Simulation summary

- CaMgF4 (I41md): PET-MAD-S 1.6+D3(BJ) (machine-learned potential) alloy formation enthalpy from the P42/mnm parent compounds MgF2 and CaF2 37.92 meV/atom